First-principles data

According to DD-PBE0 on HSE06 geometries, a substitutional As impurity at the O site (As_O) in β-Ga2O3 (charge 0, spin 1/2, on the O site with 3 Ga at a mean 1.91 Å, about Cs symmetry, nucleus: Ga with 5 O at 1.94 to 2.17 Å and 1 As at 2.34 Å, 2.34 Å from the atom with the most spin, mean of 2 alike) (remark: this charge is never the stable one) has a quadrupole coupling eQVzz/h of ⁶⁹Ga of -31.9 MHz and a net spin on the atom (in its Voronoi cell) of 0.026 electrons.
At the PBEsol on HSE06 geometries level, a substitutional Cu impurity at the Ga site (Cu_Ga) in wurtzite GaN in P63mc, hexagonal (charge 0, spin 1, about Cs symmetry, nucleus: Ga with 4 N at 1.91 to 1.95 Å, 3.22 Å from the atom with the most spin, mean of 2 alike) shows a quadrupole coupling eQVzz/h of ⁶⁹Ga of -6.88 MHz and a net spin on the atom (in its Voronoi cell) of 0.000 electrons.